Calculated properties

| crystal | case | method | remark | result |
|---|---|---|---|---|
| CH₃CH(CH₃)OH* dissociation to CH₃CH(CH₃)O* + H* on Cl/Rh(111) with 6.0 Cl atoms/nm² | 1.01 nm² surface supercell | r2SCAN+rVV10//rev-vdW-DF2 | the same calculation in rev-vdW-DF2 missed its lab check on clean surfaces' barriers; any barrier to entering the layer is left out; the slab's lower magnetic state isn't used | apparent activation energy relative to the gas-phase reactant 0.14 eV |
| dissociation of adsorbed SiCl₃F into adsorbed SiCl₃ and adsorbed F on the Si-terminated (021) surface of ZrSi₂ (c < a < b setting) | - | RPBE//rev-vdW-DF2 | a lower path, on which other bonds change too, may exist; DFT didn't follow the whole path | apparent activation energy relative to the gas-phase reactant 1.41 eV |
| the reaction chd* → cyclo[CH2CHCHCHCHCH]* + H* on Mo(110) precovered with 2.3 (EtCp) per nm² | 1.75 nm² cell, chd: 1,3-cyclohexadiene | RPBE//rev-vdW-DF2 | any barrier to entering the layer is left out | apparent activation energy relative to the gas-phase reactant 1.57 eV |
| HCOOH(ads) → CHOH(ads) + O(ads) on Ru(0001) with 1.3 nm⁻² of preadsorbed 2,3-dimethylbutadiene | 1.59 nm² cell, dmbd: 2,3-dimethylbutadiene | optB88-vdW//rev-vdW-DF2 | the same calculation in rev-vdW-DF2 missed its lab check on clean surfaces' barriers; any barrier to entering the layer is left out | apparent activation energy relative to the gas-phase reactant -0.25 eV |
| the reaction Si2H6* → SiH3SiH2* + H* on Co/Si-terminated CoSi(100) precovered with 8.5 Cl per nm² | 1.17 nm² cell | r2SCAN+rVV10//rev-vdW-DF2 | the same calculation in rev-vdW-DF2 missed its lab check on clean surfaces' barriers; the layer rearranges into a higher form than its reference, and a lower one may exist; the slab's lower magnetic state isn't used | apparent activation energy relative to the gas-phase reactant 0.66 eV |
| elementary step CpAl(N(CH₃)₂)2* → CpAl(N(CH₃)₂)* + N(CH₃)₂* over RuAl(110) with mixed Al/Ru termination | - | optB88-vdW//rev-vdW-DF2 | the same calculation in rev-vdW-DF2 missed its lab check | apparent activation energy relative to the gas-phase reactant -2.73 eV |
| dissociation of Co(CO)₃(NO)* into Co(CO)₃* and NO* on the Si-terminated CoSi₂(111) slab precovered by CH₃ at 5.4 per nm² | 1.12 nm² surface supercell | RPBE//rev-vdW-DF2 | the surface itself rearranges; any barrier to entering the layer is left out | apparent activation energy relative to the gas-phase reactant 1.12 eV |
| reaction Sc(N(CH3)2)3* → Sc(N(CH3)2)2* + N(CH3)2* on Al/Sc-terminated Al3Sc(111) precovered with 10.3 H per nm² | 2.03 nm² surface supercell | rev-vdW-DF2 | this method missed its lab check on clean surfaces' barriers | apparent activation energy relative to the gas-phase reactant -1.17 eV; ΔΔE_TS (covered − clean, each vs. gas phase) 0.84 eV |
| SiH₃Cl* scission to SiH₃* + Cl* over Ni-terminated δ-phase Ni₂Si (100) (lattice axes b < a < c) carrying 2.9 preadsorbed PF₃ per nm² | 1.05 nm² surface supercell | RPBE//rev-vdW-DF2 | the barrier may be too high, as the path starts above the reactants' lowest state; the layer rearranges into a higher form than its reference, and a lower one may exist | apparent activation energy relative to the gas-phase reactant 0.11 eV; ΔΔE_TS (covered − clean, each vs. gas phase) 0.51 eV |
| dissociation of Al(C₂H₅)₃* into Al(C₂H₅)₂* and C₂H₅* on the Al-terminated Al₃Ta(110) slab precovered by CH₃ at 7.2 per nm² | 1.4 nm² surface supercell | r2SCAN+rVV10//rev-vdW-DF2 | the same calculation in rev-vdW-DF2 missed its lab check on clean surfaces' barriers; the layer has a lower arrangement that the search missed; only an estimate, as no saddle converged | apparent activation energy relative to the gas-phase reactant 0.86 eV |
| the reaction H2* → 2 H* on Ir(211) precovered with 2.2 hfac per nm² | 1.82 nm² cell, hfac: hexafluoroacetylacetonate | RPBE//rev-vdW-DF2 | any barrier to entering the layer is left out; the saddle is mainly another motion than the bond's breaking | apparent activation energy relative to the gas-phase reactant 0.25 eV |
| fragmentation of adsorbed WOCl₄ into adsorbed WCl₄ and one oxygen adatom on the Si-terminated (112) face of tetragonal WSi₂ with silicon predeposited at an areal density of 14.5 atoms/nm² | 1.24 nm² surface supercell | RPBE//rev-vdW-DF2 | the barrier may be too high, as the path starts above the reactants' lowest state; the saddle has no imaginary mode on a rigid slab; the search may have missed a lower arrangement of the layer; further bonds break past the saddle | apparent activation energy relative to the gas-phase reactant 0.33 eV |
| reaction Ti(N(CH3)2)2Cl2* → Ti(N(CH3)2)2Cl* + Cl* on Si-terminated C54-TiSi2(111) precovered with 5.1 I per nm² | 1.36 nm² surface supercell | optB88-vdW//rev-vdW-DF2 | the same calculation in rev-vdW-DF2 missed its lab check on clean surfaces' barriers; the barrier may be too high, as the path starts above the reactants' lowest state; the layer rearranges into a higher form than its reference, and a lower one may exist; any barrier to entering the layer is left out | apparent activation energy relative to the gas-phase reactant -0.49 eV |
| reaction Si₃H₈* → SiH₃SiH₂SiH₂* + H* on Si-terminated TaSi₂(101̄2) precovered with 3.9 N(CH₃)₂ per nm² | 1.53 nm² surface supercell | RPBE//rev-vdW-DF2 | the surface itself rearranges; the layer rearranges into a higher form than its reference, and a lower one may exist; any barrier to entering the layer is left out | apparent activation energy relative to the gas-phase reactant 2.33 eV |
| reaction Al(acac)Cl2* → AlCl2* + acac* on Al/Cu-terminated θ-CuAl2(101) | acac: acetylacetonate | RPBE//rev-vdW-DF2 | DFT didn't follow the whole path; the top lies below the separated reactants or products | apparent activation energy relative to the gas-phase reactant 0.55 eV |
| elimination of one CH₃CH(CH₂)CH₃ ligand from surface-bound Al(CH₃CH(CH₂)CH₃)2(cyclopentadienyl), leaving Al(CH₃CH(CH₂)CH₃)(cyclopentadienyl)* and CH₃CH(CH₂)CH₃* on the Al-terminated (100) face of NiAl | - | RPBE//rev-vdW-DF2 | - | apparent activation energy relative to the gas-phase reactant 0.08 eV |